According to BEEF-vdW, V3Rh2Pt3 in Pm (remark: doubtful: it includes the strain energy of another functional's geometry) has a formation energy referenced to the Amm2 phases of V3Rh5 and V3Pt5 of -30.71 meV atom⁻¹.